gas-phase dissociative electron attachment e⁻ + V(OMe)4 → V(OMe)3⁻ + OCH3
functional: B2GP-PLYP-D3(BJ)//ωB97X-D3(BJ)
remark: not checked against measurements
thermodynamic threshold energy at 0 K: 3.05 eV

Al(CH3)2Cl···HCl precursor complex on the gas-phase protolysis pathway to Al(CH3)Cl2 + CH4, multiplicity = 1
functional: r²SCAN-D4//ωB97X-D3(BJ)
remark: not checked against measurements
relative enthalpy ΔH at 298 K (isolated reactants taken as zero): -28.8 kJ mol⁻¹